| Compound | System | Functional | Remark | Result |
|---|---|---|---|---|
| added Na atom in a-SiCN:H (H content 39 at.%) | charge 0, mean over cells' lowest sites | r²SCAN+rVV10 on r²SCAN geometries | not checked against measurements; the glass is a bond-switching model; charge or spin leaves the guest in some cells; the glass settled further in some cells | solution energy (against bulk Na) 0.34 eV; solution energy (against a free Na atom) -0.79 eV |
| clean W(110) surface | O atom (bonded to C, and to W of the surface; accepting an H bond from O) of intact adsorbed acetylacetone (enol), coverage 0.88 per nm² | RPBE ΔSCF on r²SCAN+rVV10 geometries | not checked against measurements | core-level O 1s binding-energy shift (relative to O bonded to C in gaseous Hacac, after adding the adsorbate-free surface's work function) -1.21 eV |
| N at the Ir(111)/N-terminated TiN(111) coincidence interface | one solute atom per 1.02 nm², matched at 16:13 surface cells, rotated by 13.9°, TiN strained by 0.8% and 0.8% | RPBE | the same calculation in r2SCAN missed its lab check; an idealized interface, with no sites tried inside the TiN | Rice-Wang change in the work of separation per solute atom (negative if embrittling) (solute on the TiN fracture surface) -1.17 eV |
| (11-20)-oriented 180° domain wall in AgI with the wurtzite structure | the armchair inversion boundary, at +3% biaxial strain across the polar axis | r²SCAN+rVV10 | not checked against measurements | wall energy 19.4 mJ/m²; barrier for the whole wall to move one step 27.0 mJ/m²; field that removes the barrier for the whole wall to move at 0 K 19 MV/cm; change in polarization across the wall 37.3 μC/cm² |